Simulation summary

- La/K co-doped perovskite CaTiO$_{3}$ (1 La_Ca + 1 K_Ca per 8 f.u.), lowest arrangement found, stress-free, space group R3, pseudocubic axes a ≤ b ≤ c: PBEsol on r2SCAN+rVV10 geometries (remark: not checked against measurements) mean Born effective charge of K along a 1.16 e, mean Born effective charge of K along b 1.16 e, mean Born effective charge of K along c 1.16 e, mean Born effective charge of Ti along a 6.47 e, mean Born effective charge of Ti along b 6.47 e, mean Born effective charge of Ti along c 6.47 e